Computed values

Within DFT-r2SCAN, AlGeO3 [P-31m] is found to have a bulk modulus B_0 of 147 GPa.
Within DFT-PBEsol, ZnIn2SeS3 [Cm] is found to have a bulk modulus B_0 of 42 GPa.
A neutral Mg vacancy (site 1 of 2) in MgSnSb [P1] (24-atom cell, from the pure elements) was studied in DFT-HSE06 (remark: doubtful: it includes the strain energy of another functional's geometry), where its formation energy equals 2.27 eV.
The (001) surface of Pb2CdS3 [Immm] (6.1 Å film) was studied in HSEsol, where its calculated electronic band gap equals 0.39 eV.